Simulation summary

amorphous InGaZnO4, In atom (bonded to 4 O and 1 H; to 4 O without the defect; 2.15 Å from the defect) at interstitial H (charge -1; as H on metal; nearest metals Zn at 1.6 Å, In at 2.1 Å, Zn at 2.8 Å, In at 3.0 Å and Ga at 3.3 Å)
functional: LAK on r²SCAN geometries
remark: such values missed their lab check, which had only other elements; a learned potential made the glass; usually not the lowest form at this charge
C_Q(¹¹⁵In): -110 MHz